DFT results

We ran DFT (r2SCAN) on Rh₄CuAl₅ [#123] and found that its cell parameter a is 2.964 Å, its unit-cell edge length c is 14.97 Å, its D_calc is 7.701 g/cc, its average nearest-neighbor distance ⟨dNN⟩ is 2.573 Å and its minimum distance between any two atoms is 2.566 Å.
We ran GW (G0W0@PBEsol) on SnPtS3Se [C2/m] and found that its calculated widest gap in the density of states around EF is 1.374 eV and its calculated ε(lowest unoccupied) − ε(highest occupied) is 1.374 eV.
We ran hybrid DFT (HSE06) on Y₂Sn₃Si [#20] and found that its DOS near EF (about ±0.4 eV) is 0.371 states/eV per atom.
We ran BEEF-vdW on a neutral magnesium vacancy defect (next to 2 Hf and 10 Mg) in CaMg₁₄Hf [#187] (periodic cell with 32 atoms) and found that its DOS near EF (about ±0.4 eV) is 0.586 states/eV per atom.
When NbNiSn [F-43m] is calculated with MACE-MPA-0 (machine-learned potential), the compression modulus is 168 GPa.
We ran PET-OMat-S (machine-learned potential) on Ta2NbTe4 [Pm] and found that its formation energy per atom is -0.36 eV atom⁻¹.
When Cu₂ReCo₃Si₃ [#38] is calculated with DFT (r2SCAN) (remark: doubtful: the cell and its end members may not have kept one structure), the mixing energy relative to ReCoSi and CuCoSi in the P6̄2m structure is 29.23 meV atom⁻¹.
We ran r2SCAN+D3(BJ) on the (112̄0) face of CsNaPH [#156] (20.3 Å thick layer) and found that its surface energy per unit area is 0.45 J/m2.